{"compound": "CoPdO₂ delafossite(112̄0)", "system": "4.2 Å thick layer", "method": "DFT (PBE)", "electronic density of states near the Fermi level (within about 0.2 eV) [states/eV per atom]": 0.960}
{"compound": "iron monoantimonide(112̄0)", "space_group": "No. 194", "system": "8.0 Å thick layer", "method": "DFT (PBEsol)", "electronic density of states near the Fermi level (within about 0.2 eV) [states/eV per atom]": 1.363, "spin polarization near the Fermi level [%]": -63.43, "maximum local spin moment [μ_B]": 2.330}
{"compound": "TiW3Al2C2", "space_group": "P3m1", "system": "(11-20) surface, 7.5 Å film", "method": "DFT (PBEsol)", "electronic density of states near the Fermi level (within about 0.2 eV) [states/eV per atom]": 0.615}
{"compound": "C54 titanium disilicide(0 1 0)", "space_group": "No. 70", "system": "8.3 Å thick layer", "method": "PW91", "electronic density of states near the Fermi level (within about 0.2 eV) [states/eV per atom]": 0.534}
{"compound": "C40 niobium disilicide(0001)", "space_group": "No. 181", "system": "17.5 Å thick layer", "method": "r2SCAN meta-GGA", "electronic density of states near the Fermi level (within about 0.2 eV) [states/eV per atom]": 0.549}
{"compound": "hcp nickel(0001)", "space_group": "No. 194", "system": "8.2 Å thick layer", "method": "DFT (PBE)", "electronic density of states near the Fermi level (within about 0.2 eV) [states/eV per atom]": 2.051, "spin polarization near the Fermi level [%]": -83.06, "maximum local spin moment [μ_B]": 0.709}
{"compound": "ZrTe2", "space_group": "P-3m1", "system": "sheet, 2 layers", "method": "DFT-LDA", "electronic density of states near the Fermi level (within about 0.2 eV) [states/eV per atom]": 0.329}
{"compound": "hcp manganese(0001)", "system": "8.0 Å thick layer", "method": "r2SCAN meta-GGA", "remark": "doubtful", "electronic density of states near the Fermi level (within about 0.2 eV) [states/eV per atom]": 0.975}
{"compound": "NiVF(112̄0)", "space_group": "No. 160", "system": "6.6 Å thick layer", "method": "DFT (PBE)", "electronic density of states near the Fermi level (within about 0.2 eV) [states/eV per atom]": 0.977}
{"compound": "Ti₂Hf₂C₃N(112̄0)", "space_group": "No. 166", "system": "4.7 Å thick layer", "method": "DFT-LDA", "electronic density of states near the Fermi level (within about 0.2 eV) [states/eV per atom]": 0.433}
{"compound": "Sn₄Ni₃(0 0 1)", "space_group": "No. 12", "system": "15.0 Å thick layer", "method": "DFT (PBEsol)", "electronic density of states near the Fermi level (within about 0.2 eV) [states/eV per atom]": 0.563}
{"compound": "S-phase Al₂CuMg(0 0 1)", "system": "10.6 Å thick layer", "method": "r2SCAN meta-GGA", "electronic density of states near the Fermi level (within about 0.2 eV) [states/eV per atom]": 0.416}
{"compound": "ordered In₀.₂Ga₀.₈(1 0 0)", "space_group": "No. 125", "system": "5.7 Å thick layer", "method": "DFT (PBEsol)", "electronic density of states near the Fermi level (within about 0.2 eV) [states/eV per atom]": 0.434}
{"compound": "NiCu₃", "space_group": "No. 221", "method": "DFT (PBE)", "electronic density of states near the Fermi level (within about 0.2 eV) [states/eV per atom]": 0.554}
{"compound": "Sr2AgO4", "space_group": "I4/mmm", "system": "(001) surface, 12.5 Å film", "method": "DFT-LDA", "remark": "doubtful", "electronic density of states near the Fermi level (within about 0.2 eV) [states/eV per atom]": 0.182}
{"compound": "Mo₃TiC₂N₂(112̄0)", "space_group": "No. 164", "system": "4.3 Å thick layer", "method": "r2SCAN meta-GGA", "electronic density of states near the Fermi level (within about 0.2 eV) [states/eV per atom]": 0.592}
{"compound": "tetragonal rutile vanadium dioxide(1 0 0)", "system": "11.5 Å thick layer", "method": "DFT (PBE)", "electronic density of states near the Fermi level (within about 0.2 eV) [states/eV per atom]": 0.459, "spin polarization near the Fermi level [%]": 96.48, "maximum local spin moment [μ_B]": 1.301}
{"compound": "TiHfSi(0 0 1)", "space_group": "No. 63", "system": "4.3 Å thick layer", "method": "DFT (PBEsol)", "electronic density of states near the Fermi level (within about 0.2 eV) [states/eV per atom]": 0.810}
{"compound": "ordered CdSe₀.₅Te₀.₅(1 0 0)", "space_group": "No. 129", "system": "6.3 Å thick layer", "method": "WC", "remark": "doubtful", "electronic density of states near the Fermi level (within about 0.2 eV) [states/eV per atom]": 0.382}
{"compound": "W2GeSi3", "space_group": "Cmmm", "system": "(010) surface, 11.9 Å film", "method": "DFT-LDA", "electronic density of states near the Fermi level (within about 0.2 eV) [states/eV per atom]": 0.495}
{"compound": "NiFeB₂(1 0 0)", "space_group": "No. 31", "system": "6.1 Å thick layer", "method": "DFT (PBEsol)", "remark": "doubtful", "electronic density of states near the Fermi level (within about 0.2 eV) [states/eV per atom]": 0.484}
{"compound": "CdAg₃", "space_group": "No. 194", "method": "RPBE", "remark": "doubtful", "electronic density of states near the Fermi level (within about 0.2 eV) [states/eV per atom]": 0.240}
{"compound": "ThRu2Ge2", "space_group": "I4/mmm", "system": "(100) surface, 8.5 Å film", "method": "r2SCAN+D3(BJ)+SOC", "electronic density of states near the Fermi level (within about 0.2 eV) [states/eV per atom]": 0.612}
{"compound": "SnNiRuSi", "space_group": "No. 31", "method": "r2SCAN meta-GGA", "electronic density of states near the Fermi level (within about 0.2 eV) [states/eV per atom]": 0.396}
{"compound": "AlAg", "space_group": "No. 166", "method": "AM05", "electronic density of states near the Fermi level (within about 0.2 eV) [states/eV per atom]": 0.361}
{"compound": "Al₃NiRu(1 1 0)", "space_group": "No. 107", "system": "6.5 Å thick layer", "method": "r2SCAN meta-GGA", "electronic density of states near the Fermi level (within about 0.2 eV) [states/eV per atom]": 0.404}
{"compound": "Ag", "space_group": "Fm-3m", "system": "(001) surface, 16.2 Å film", "method": "DFT (PBE)", "electronic density of states near the Fermi level (within about 0.2 eV) [states/eV per atom]": 0.255}
{"compound": "ordered PdGe₀.₅Si₀.₅(1 0 0)", "space_group": "No. 31", "system": "3.5 Å thick layer", "method": "revPBE", "electronic density of states near the Fermi level (within about 0.2 eV) [states/eV per atom]": 0.424}
{"compound": "ordered In₀.₅Ga₀.₅P(112̄0)", "space_group": "No. 166", "system": "3.8 Å thick layer", "method": "DFT (PBE)", "electronic density of states near the Fermi level (within about 0.2 eV) [states/eV per atom]": 0.207}
{"compound": "RuNiAl2", "space_group": "P4/mmm", "system": "(110) surface, 10.5 Å film", "method": "DFT (PBE)", "electronic density of states near the Fermi level (within about 0.2 eV) [states/eV per atom]": 0.534}
{"compound": "WC-type tungsten mononitride(112̄0)", "system": "11.5 Å thick layer", "method": "r2SCAN meta-GGA", "electronic density of states near the Fermi level (within about 0.2 eV) [states/eV per atom]": 0.451}
{"compound": "SnAlY₂Si₂(0 1 0)", "space_group": "No. 12", "system": "8.3 Å thick layer", "method": "WC", "electronic density of states near the Fermi level (within about 0.2 eV) [states/eV per atom]": 0.437}